Simulation summary

[PW91] La2NP (space group R-3m), +1% biaxial strain in the (0001) plane (remark: doubtful): density of states within about 0.2 eV of the Fermi energy = 0.105 states/eV per atom